Task: estimate the r2SCAN on HSE06 geometries result for iron replacing hafnium (FeHf) in monoclinic hafnium oxide (P2<sub>1</sub>/c) (charge 0, spin 2, about C1 symmetry, nucleus: O with 1 Fe at 2.02 Å and 2 Hf at 2.06 to 2.12 Å, 2.02 Å from the atom with the most spin) (remark: the ground state is unsure; in a test radical the isotropic part was over 25% off the all-electron value).
Answer: isotropic ¹⁷O hyperfine coupling a -22.0 MHz and axial ¹⁷O hyperfine coupling b (A∥ = a + 2b) -3.96 MHz

Task: estimate the PBEsol on HSE06 geometries result for a nitrogen monovacancy neighboring aluminum replacing silicon (VN–AlSi) in sinoite (disilicon dinitride oxide) (charge +1, spin 1/2, about C1 symmetry, nucleus: O with 2 Si at 1.59 to 1.66 Å, 1.59 Å from the atom with the most spin) (remark: this charge is never the stable one; not fully relaxed).
Answer: isotropic ¹⁷O hyperfine coupling a -24.2 MHz, axial ¹⁷O hyperfine coupling b (A∥ = a + 2b) -7.07 MHz, quadrupole coupling eQVzz/h of ¹⁷O -5.29 MHz and net spin on the atom (in its Voronoi cell) 0.046 electrons

Task: estimate the DD-PBE0 on HSE06 geometries result for Mg on Sn's site in rutile SnO2 (P42/mnm) (charge -1, spin 1/2, about Cs symmetry, nucleus: O with 2 Sn at 2.01 to 2.02 Å and 1 Mg at 2.08 Å, 2.92 Å from the atom with the most spin, mean of 2 alike).
Answer: isotropic ¹⁷O hyperfine coupling a -3.98 MHz, axial ¹⁷O hyperfine coupling b (A∥ = a + 2b) -4.02 MHz, quadrupole coupling eQVzz/h of ¹⁷O 5.62 MHz and net spin on the atom (in its Voronoi cell) 0.021 electrons

Task: estimate the DD-PBE0 on HSE06 geometries result for gallium replacing hafnium (GaHf) in HfZrO<sub>4</sub> (HZO) (Pc) (polar orthorhombic phase, Hf and Zr in alternate (001) planes, charge 0, spin 1/2, about C1 symmetry, nucleus: O with 1 Hf at 2.03 Å, 1 Ga at 2.05 Å and 1 Zr at 2.15 Å, 2.55 Å from the atom with the most spin) (remark: a lower, rearranged state exists).
Answer: isotropic ¹⁷O hyperfine coupling a -12.7 MHz, axial ¹⁷O hyperfine coupling b (A∥ = a + 2b) -14.4 MHz, quadrupole coupling eQVzz/h of ¹⁷O -2.05 MHz and net spin on the atom (in its Voronoi cell) 0.083 electrons